Simulation summary

Ti3Pd4Ag (space group Pmma), Au substituting for Pd (site 2 of 2), 1 in 16 by DFT-PBEsol → energy of substitution 0.33 eV
GaIn5P5As (space group #156), Sb_P (site 4 of 5), 1 out of 20 by DFT (r2SCAN) → energy of substitution 0.76 eV
HfCs2BrI5 (space group #107), S_Br, 1 out of 4 by r²SCAN+rVV10 (remark: doubtful: it includes the strain energy of another functional's geometry) → energy of substitution 2.39 eV
Ni3TiSi8 (space group #166), Co_Ni (site 2 of 2), 1 out of 12 by hybrid DFT (HSE06) → energy of substitution -0.44 eV
AlB2-type ytterbium diboride, O_B, 1 out of 36 by MS-PBEl (remark: doubtful: it includes the strain energy of another functional's geometry) → energy of substitution -3.49 eV
MoW5Ta2N8 (space group #1), Cl_N (site 8 of 8), 1 out of 16 by DFT (r2SCAN) → energy of substitution 4.91 eV
Co2La3Ge4 (space group #12), Si_Ge (3-fold site), 1 out of 12 by BEEF-vdW (remark: doubtful: it includes the strain energy of another functional's geometry) → energy of substitution -0.11 eV
wurtzite-stannite Cu2HgGeS4 (space group Pmn21), Si substituting for Ge, 1 in 4 by hybrid DFT (HSE06) (remark: doubtful: the cell isn't fully relaxed) → energy of substitution -0.93 eV
HfNi2Si2 (space group I4/mmm), Ag substituting for Ni, 1 in 10 by r²SCAN-L (remark: doubtful: it includes the strain energy of another functional's geometry) → energy of substitution 2.30 eV
YScInN3 (space group P2/m), P substituting for N (next to 3 In, 1 Sc and 2 Y), 1 in 12 by TM (remark: doubtful: it includes the strain energy of another functional's geometry) → energy of substitution 2.83 eV
Ti3TaRu2 (space group P4/mmm), Nb substituting for Ta, 1 in 4 by r²SCAN+SOC → energy of substitution 0.02 eV
AlCuRh2 (space group #225), Pt_Cu, 1 out of 8 by DFT (r2SCAN) → energy of substitution 0.61 eV
pseudowollastonite-type strontium metasilicate, Ba_Sr (site 1 of 2), 1 out of 6 by WC (remark: doubtful: it includes the strain energy of another functional's geometry) → energy of substitution 0.26 eV
AlV3 (space group #223), Pd_Al, 1 out of 8 by DFT-PBEsol → energy of substitution -0.55 eV
Hf3Ge2 (space group P4/mbm), Sr substituting for Hf (4-fold site), 1 in 18 by PET-OMat-S (machine-learned potential) → energy of substitution 2.80 eV
Al3Rh (space group #136), Fe_Rh, 1 out of 8 by LAK (remark: doubtful: it includes the strain energy of another functional's geometry) → energy of substitution 2.14 eV